Calculations on tetragonal (P42/nmc) ZrO2 with Sc on 6.25% of the cation sites and F on 3.12% of the anion sites (stress-free, one quasi-random Zr30Sc2O62F2 cell) with HSE06 on r²SCAN+rVV10 geometries (remark: not checked against measurements) yield a calculated energy band gap (counting any defect levels) of 5.71 eV.
Calculations on TiO₂ (rutile) ((101) epitaxial film at a biaxial misfit strain of +2%, P1 phase) with HSE06 on r²SCAN+rVV10 geometries (remark: not checked against measurements; its symmetry isn't settled) yield a calculated energy band gap of 3.45 eV.
Calculations on HfO₂ (polar orthorhombic Pca2₁) doped with Fe on 12.5% of the cation sublattice and charge-balanced by vacancies on 3.12% of O sites (relaxed lattice parameters and positions (zero stress), one Hf₂₈Fe₄O₆₂ SQS, no configurational averaging) with HSE06 on r²SCAN+rVV10 geometries (remark: not checked against measurements) yield a calculated energy band gap (counting any defect levels) of 3.55 eV.
With HSE06 on r²SCAN+rVV10 geometries, we obtain for perovskite BaTiO3 with 1 N for O and 1 F for O in 8 formula units (lowest arrangement found, stress-free, space group Cm) (remark: not checked against measurements) a calculated energy band gap of 3.31 eV.
With HSE06 on r²SCAN+rVV10 geometries, we obtain for a 0°-aligned SnS₂ van der Waals bilayer with no lateral offset (AbC AbC) (atomic planes listed from the bottom, A/B/C for anions and a/b/c for cations) (remark: not checked against measurements) a calculated energy band gap of 2.40 eV.
With DD-PBE0 on r²SCAN+rVV10 geometries, we obtain for perovskite SrTiO3 with 1 Zn for Ti and 1 O vacancy in 4 formula units (lowest arrangement found, stress-free, space group Cm) (remark: not checked against measurements; its symmetry isn't settled) a calculated energy band gap of 3.52 eV.
With HSE06 on r²SCAN+rVV10 geometries, we obtain for monoclinic ZrO₂, space group P21/c, doped with barium (3.12% of cation sites) and containing 1.56% compensating oxygen vacancies (on a (001) polar-phase template at 0% epitaxial strain, in its own energetically favored orientation, one Zr₃₁BaO₆₃ quasirandom configuration) (remark: not checked against measurements) a calculated energy band gap (counting any defect levels) of 5.29 eV.
Calculations on polar orthorhombic (Pca21) HfO₂ (film orientation (111), biaxial strain 0%, switching mode uniform, path via Pbcm with O through the cation planes) with HSE06 on r²SCAN+rVV10 geometries yield a calculated energy band gap (at the transition state) of 5.86 eV.
With DFT (r2SCAN), we obtain for wurtzite-type Al₀.₇₅Sc₀.₂₅N substituted with magnesium on 18.8% of the cation sites and compensating nitrogen vacancies on 6.25% of the nitrogen sites (relaxed lattice parameters and positions (zero stress), one Al₂₇Sc₁₂Mg₉N₄₅ SQS, no configurational averaging) (remark: the same calculation in HSE06 missed its lab check) a calculated energy band gap (counting any defect levels) of 1.55 eV.
With DFT-PBEsol, we obtain for Al-substituted rutile TiO₂ (12-f.u. supercell, 2 Al_Ti, 1 oxygen vacancy) (configuration: lowest-energy found, stress: none, space group: Pm) (remark: not checked against measurements) a calculated energy band gap of 2.02 eV.
Calculations on polar orthorhombic ZrO₂ (space group Pca2_1) with 12.5% of the cations replaced by La and 6.25% of the anions replaced by F (zero pressure, single Zr₂₈La₄O₆₀F₄ SQS realization, uniform (no nucleation or domain walls) switching via Pbcm with through-plane O displacement past the cations) with HSE06 on r²SCAN+rVV10 geometries yield a calculated energy band gap (at the transition state) of 5.19 eV.
Calculations on gadolinium-doped wurtzite GaN (33.3% of cation sites) ((0001) growth plane, +3% biaxial strain, disorder represented by a single quasi-random Ga₃₂Gd₁₆N₄₈ supercell) with HSE06 on r²SCAN+rVV10 geometries (remark: this method missed its lab check; 4f levels left out) yield a calculated energy band gap (counting any defect levels) of 2.60 eV.
With r²SCAN+rVV10, we obtain for HfO₂ (polar orthorhombic Pca2₁) doped with Bi on 12.5% of the cation sublattice and charge-balanced by vacancies on 3.12% of O sites (relaxed lattice parameters and positions (zero stress), one Hf₂₈Bi₄O₆₂ SQS, no configurational averaging) (remark: not checked against measurements) a calculated energy band gap (counting any defect levels) of 2.93 eV.
With DD-PBE0 on r²SCAN+rVV10 geometries, we obtain for BaZrO₃ perovskite ((001) film at +2% biaxial strain, space group Fmmm) (remark: not checked against measurements) a calculated energy band gap of 4.90 eV.
With HSE06 on r²SCAN+rVV10 geometries, we obtain for rock salt AlN with Li on 4.17% of the cation sites and Ti on 8.33% of the cation sites (stress-free, one quasi-random Al42Ti4Li2N48 cell) (remark: this method missed its lab check) a calculated energy band gap (counting any defect levels) of 2.22 eV.
Calculations on monoclinic ZrO₂, space group P21/c, doped with cobalt (9.38% of cation sites) and containing 4.69% compensating oxygen vacancies (relaxed lattice parameters and positions (zero stress), one Zr₂₉Co₃O₆₁ SQS, no configurational averaging) with HSE06 on r²SCAN+rVV10 geometries (remark: not checked against measurements) yield a calculated energy band gap (counting any defect levels) of 4.12 eV.